DFT results

At the r2SCAN+D3(BJ) level, triclinic H2SeO3 in P1 (at 4 gigapascals) shows a longest distance from O to its first shell of neighbours of 1.704 Å and a change in volume of -12.52 %. According to PBEsol, monoclinic GeSi3O8 in C2 (-1% uniaxial deformation along [001]) has a longest distance from O to its first shell of neighbours of 1.743 Å and a mean transverse strain of -0.051 %. According to PBEsol, orthorhombic HfZr3O8 in Amm2 has a longest distance from O to its first shell of neighbours of 2.594 Å. At the r2SCAN level, orthorhombic Pb3ZrTi2O9 in Cmmm (at 8 gigapascals) shows a longest distance from O to its first shell of neighbours of 2.069 Å and a change in volume of -4.168 %. At the LDA level, monoclinic SnHfSiO6 in P2 (+3% uniaxial deformation along [010]) shows a longest distance from O to its first shell of neighbours of 1.921 Å and a mean transverse strain of -1.405 %. According to PBE+D3(BJ), monoclinic Mn5SbO12 in C2/m ((001) in-plane biaxial strain of +1.2%) has a longest distance from O to its first shell of neighbours of 2.040 Å and a strain normal to the (001) plane of -1.083 %. At the PBEsol level, monoclinic NbWTi2O8 in P2/m ((010) in-plane biaxial strain of -1%) shows a longest distance from O to its first shell of neighbours of 2.030 Å and a strain normal to the (010) plane of 0.915 %. According to PBE, orthorhombic yttrium orthoscandate (YScO3) in Pnma ((001) in-plane biaxial strain of +4.5%) has a longest distance from O to its first shell of neighbours of 2.502 Å and a strain normal to the (001) plane of -3.520 %. At the r2SCAN+D3(BJ) level, monoclinic ruthenium tetraoxide (RuO4) in C2/c (at 2 gigapascals) shows a longest distance from O to its first shell of neighbours of 1.687 Å and a change in volume of -8.535 %. At the PBE level, orthorhombic MgScYO4 in Aem2 (at 12 gigapascals) shows a longest distance from O to its first shell of neighbours of 2.236 Å and a change in volume of -9.801 %. According to PBEsol, GeSiN2O in P21 (+2% uniaxial strain along [010]) (remark: doubtful) has a longest distance from O to its first shell of neighbours of 1.779 Å. According to PBEsol, orthorhombic MgZnO2 in Ima2 (+1.5% uniaxial deformation along [010]) has a longest distance from O to its first shell of neighbours of 1.994 Å and a mean transverse strain of -0.535 %. According to r2SCAN, SnGeO4 in Pnc2 has a longest distance from O to its first shell of neighbours of 2.072 Å. At the PBE level, orthorhombic CrMnO4 in Cmmm (+1.6% uniaxial deformation along [001]) shows a longest distance from O to its first shell of neighbours of 1.911 Å and a mean transverse strain of -0.487 %. At the PBEsol level, HfTa3O8 in Pmmm (-3% uniaxial strain along [010]) shows a longest distance from O to its first shell of neighbours of 2.092 Å and a mean transverse strain of 0.839 %. According to PBE, Ba3Ti3O8 in C2/m (+1% uniaxial strain along [100]) has a longest distance from O to its first shell of neighbours of 2.069 Å and a mean transverse strain of -0.214 %. At the PBEsol level, triclinic Be4La2YScO10 in P1 (-3% uniaxial deformation along [001]) shows a longest distance from O to its first shell of neighbours of 1.696 Å and a mean transverse strain of 0.591 %. At the PBEsol level, monoclinic Li3Mn3SbO8 in C2/m ((001) in-plane biaxial strain of +3.6%) shows a longest distance from O to its first shell of neighbours of 2.463 Å and a strain normal to the (001) plane of -1.803 %. According to PBE, InGa3O6 in Cm (+0.8% uniaxial strain along [001]) has a longest distance from O to its first shell of neighbours of 2.224 Å and a mean transverse strain of -0.261 %. According to LDA, monoclinic lithium tellurite (Li2TeO3) in Cc ((100) in-plane biaxial strain of +1%) has a longest distance from O to its first shell of neighbours of 2.252 Å and a strain normal to the (100) plane of -0.749 %. At the PBE level, TiTaO4 in Pmn21 shows a longest distance from O to its first shell of neighbours of 2.104 Å. According to LDA, monoclinic CuIn2Al3O8 in Cm ((001) in-plane biaxial strain of -0.5%) has a longest distance from O to its first shell of neighbours of 2.101 Å and a strain normal to the (001) plane of 0.547 %. According to PBEsol, monoclinic GaAlO3 in P21 (+1.5% uniaxial deformation along [100]) has a longest distance from O to its first shell of neighbours of 1.901 Å and a mean transverse strain of -0.317 %. At the PBE+D3(BJ) level, MgSn3Zn2O6 in Pm (-1% biaxial strain in the (001) plane) shows a longest distance from O to its first shell of neighbours of 2.300 Å and a strain normal to the (001) plane of 0.696 %. According to PBEsol, orthorhombic Sn3SiO8 in Immm ((001) in-plane biaxial strain of +2.25%) has a longest distance from O to its first shell of neighbours of 2.077 Å and a strain normal to the (001) plane of -1.049 %. According to PBEsol, monoclinic hafnium titanate (HfTiO4) in P21/c (+1% uniaxial deformation along [100]) has a longest distance from O to its first shell of neighbours of 2.096 Å and a mean transverse strain of -0.336 %. At the PBEsol level, orthorhombic TiNbO4 in Pmn21 ((100) in-plane biaxial strain of +2.4%) shows a longest distance from O to its first shell of neighbours of 2.088 Å and a strain normal to the (100) plane of -1.638 %. At the PBEsol level, monoclinic SnSiO4 in P21 (+1.5% uniaxial deformation along [001]) shows a longest distance from O to its first shell of neighbours of 1.641 Å. At the PBEsol level, ScTaO2 in Pnnm shows a longest distance from O to its first shell of neighbours of 2.245 Å. At the PBEsol level, theta-aluminium oxide (at 5 gigapascals) shows a longest distance from O to its first shell of neighbours of 1.984 Å and a change in volume of -2.491 %. According to PBEsol, orthorhombic W3MoO12 in Pmm2 has a longest distance from O to its first shell of neighbours of 1.901 Å. At the r2SCAN+D3(BJ) level, AuO2F6 in P-1 shows a longest distance from O to its first shell of neighbours of 1.165 Å.